Calculated properties

When the (110) surface plane of IrRhIn2 (Fm-3m) (thickness t = 11.3 Å) is calculated with r2SCAN+SOC, the E_vac − EF is 4.77 eV.
When the (11-20) surface plane of CsLiTeCl6 (P312) (thickness t = 6.6 Å) is calculated with r2SCAN, the E_vac − E_CBM is 4.88 eV.
We ran PBEsol on a neutral B interstitial in Sr2MnFeO6 (P4/mmm) (40-atom cell) and found that its density of electronic states g(E) within roughly 0.4 eV on either side of the Fermi level is 0.258 states/eV per atom, its spin polarisation of the electronic states near the Fermi level is -16.12 %, its total spin moment per cell is 25.09 μB and its largest atomic spin magnetic moment is 2.772 μB.
We ran r2SCAN+rVV10 on germanium substituting for sulfur in stannic sulfide (I41/amd) (1 out of 16) (remark: doubtful) and found that its substitution energy E_sub is 2.97 eV.